Calculated properties

With GGA-PBE, we obtain for hexagonal MnS (P6$_3$/mmc) (at a pressure of 3 GPa) a calculated bandgap of 0.00 eV. With SevenNet-0 (machine-learned potential), we obtain for rhombohedral Pb$_2$NI (R$\bar{3}$m) a formation energy from the elements of 0.11 eV per atom. Calculations on tetragonal AgCuIn (I4mm) with GGA-PBEsol yield a unit cell dimension a of 3.311 Å, a c-axis length of 8.948 Å, a D$_{calc}$ of 9.690 g/cm^3 and an average nearest-neighbor distance ⟨d$_{NN}$⟩ of 2.724 Å. Calculations on orthorhombic BaPb (Cmcm) with GGA-PBEsol yield a mean density of states in a window of roughly ±0.2 eV centred on E$_F$ of 0.438 states/eV per atom.